| Crystal | Space group | Case | Functional | Remark | Result |
|---|---|---|---|---|---|
| SrCuGe | I41md | (110) surface, 4.6 Å film | HSE | - | work function φ 2.61 eV |
| In3Ga2Te5(110) slab | I4/mmm, no. 139 | 6.1 Å film | r2SCAN+SOC | doubtful: it includes the strain energy of another functional's geometry | surface energy σ 0.14 J/m2 |
| tetragonal barium tungsten oxide | - | Mn_{W} center, 1 in 4 | GW (G0W0 from r2SCAN) | - | calculated energy gap between occupied and unoccupied states 2.412 eV |
| SrCa2Pd2 | P4/mbm, no. 127 | neutral Vac_{Pd} center, 30-atom cell, from the pure elements | SevenNet-l3i5 (machine-learned potential) | - | defect formation enthalpy ΔH_f 1.27 eV |